First-principles data

compound	space group	system	method	remark	result	lab value
cubic Ag$_{3}$(SeO$_{4}$)F	P$\bar{4}$3m, no. 215	negative charge carriers (e⁻)	r²SCAN + SOC	The undoped crystal's own electrons and holes change the coefficient by 10 μV/K or more up to 10¹⁸ per cm³ at 600 K and up to 10¹⁹ at 900 K, and the second set's often at heavier doping and lower temperature too. Those values hang on the gap, and on giving electrons and holes the same relaxation time. r2SCAN usually makes a gap too narrow. HSE06 gives these bands a gap of 1.97 eV	absolute Seebeck coefficient S(T = 600 K) at doping level N = 1e+18 cm⁻³ -434 μV K⁻¹; absolute Seebeck coefficient S(T = 600 K) at doping level N = 1e+19 cm⁻³ -253 μV K⁻¹; absolute Seebeck coefficient S(T = 600 K) at doping level N = 1e+20 cm⁻³ -93 μV K⁻¹	-
monoclinic Ca$_{2}$MnHfO$_{6}$	P2$_{1}$/c, no. 14	-	r²SCAN+U	-	nearest-neighbour bond length d(Mn–O) 1.91 Å; nearest-neighbour bond length d(Hf–O) 2.06 Å; nearest-neighbour bond length d(Ca–O) 2.35 Å	-
calcite-type YbBO$_{3}$	-	-	HSE	-	optical permittivity ε$_{opt}$ 3.14; n 1.77; n$_{max}$ − n$_{min}$ 0.078; normal-incidence reflectance below the band gap 0.078; electronic polarizability α$_{e}$ 5.67 Å³ per formula unit	YbBO3 (phase not stated): refractive index = 1.812 (at 589 nm, middle principal value)
rhombohedral Y$_{3}$RhO$_{6}$	R$\bar{3}$, no. 148	at T = 600 K	r²SCAN	-	cubic anharmonic force as a percentage of the harmonic force at classical thermal displacements 22; four-phonon scattering as a percentage of all scattering of heat-carrying phonons 5; percent of lattice heat conduction due to interband phonon tunneling 11	-
Bi3SbTe6	P21/m	electrons	r²SCAN + SOC	The undoped crystal's own electrons and holes change the coefficient by 10 μV/K or more up to 10¹⁹ per cm³ at 600 K and up to 10²⁰ at 900 K, and the second set's often at heavier doping and lower temperature too. Those values hang on the gap, and on giving electrons and holes the same relaxation time. r2SCAN usually makes a gap too narrow. HSE06 gives these bands a gap of 0.48 eV	maximum PF/τ at 300 K 8.6 ×10¹⁰ W/(m K² s); maximum PF/τ at 600 K 12 ×10¹⁰ W/(m K² s); maximum PF/τ at 900 K 14 ×10¹⁰ W/(m K² s)	-
Ba2SrCaO4	P2/m	-	r²SCAN	-	constant-volume specific heat capacity at 298 K 0.391 J/g·K	-
orthorhombic NiSi$_{2}$P$_{3}$	Imm2, no. 44	-	r²SCAN	-	phonon cutoff frequency 517 cm-1; first moment of the normalized phonon density of states 311 cm-1; T$_{D}$ derived from the average phonon frequency 597 K; largest phonon band gap 48 cm-1; zero-point energy (ZPE) 57.8 meV per atom; constant-volume specific heat capacity at 298 K 0.586 J/g·K	-
SbS2	C2/m	electrons	HSE06 + SOC	-	maximum PF/τ at 300 K 11 ×10¹⁰ W/(m K² s); maximum PF/τ at 600 K 21 ×10¹⁰ W/(m K² s); maximum PF/τ at 900 K 30 ×10¹⁰ W/(m K² s)	-